At the AM05 level, L12 PtFe3 (Pm-3m) shows an average DOS within approximately ±0.2 eV of the Fermi level of 1.128 states/eV per atom, a ⟨vF⟩ of 3.109 10⁵ m/s, a spin polarisation in the vicinity of the Fermi level of -60.67 % and a maximum spin magnetic moment on a single atom of 2.763 Bohr magnetons. Experimentally, it has an ordered moment of 2.7 μB (Cu3Au type, for Fe, 4.2 K, atomically ordered).